Computed values

- AuKH₃ (I4/mmm): MS1 (remark: doubtful) CBM effective mass 0.29 m_0
- gallium(III) nitride (R3m): r²SCAN CBM effective mass 0.17 m_0 [lab value: GaN (wurtzite, P63mc): electron mass 0.2 m_e (300 K)]
- HfZnO₃ (R3̄c): PBEsol CBM effective mass 0.38 m_0
- AuIrS₄ (P2/m), biaxial ε∥ = +0.75%, (001) plane: PBEsol CBM effective mass 0.41 m_0
- Sc₂SSe₂ (C2/m): PBEsol (remark: doubtful) CBM effective mass 0.36 m_0
- AgLuOSe (P4/nmm): r²SCAN CBM effective mass 0.20 m_0
- fluorotribromomethane (Pnma), 4.5 GPa: HSE06+D3(BJ) CBM effective mass 2.79 m_0
- C₅H₈Te₃ (C2/c): rVV10 CBM effective mass 0.77 m_0
- C₆H₁₂N₂PdS₄ (P1̄), 3 GPa: rev-vdW-DF2 (remark: doubtful) CBM effective mass 4.68 m_0
- R-niobia, biaxial ε∥ = +0.75%, (100) plane: LDA CBM effective mass 0.68 m_0 [lab value: Nb2O5 (α): electron mass 4 m_e (oxygen-deficient, n-type, Seebeck effect)]
- K₂H₂Te (C2/c): r²SCAN CBM effective mass 0.50 m_0
- Na2CdBr4 (Cmmm), -2.25% uniaxial strain along [001], other dimensions held: HSE06 CBM effective mass 0.37 m_0
- ZnSnSSe (P3m1), +3% equibiaxial strain in (0001), other strain components zero: HSE06 CBM effective mass 0.17 m_0
- C₁₄H₈Se₂ (P2₁/c), biaxial ε∥ = -1%, (100) plane: r2SCAN+D3(BJ) CBM effective mass 2.16 m_0
- C₈H₆Se₂ (P2₁/c), 4 GPa: rVV10 (remark: doubtful: two programs disagree under rVV10) CBM effective mass 1.52 m_0
- Mg3Cd3S4Se2 (P3m1), +3% biaxial strain in the (0001) plane: r²SCAN CBM effective mass 0.21 m_0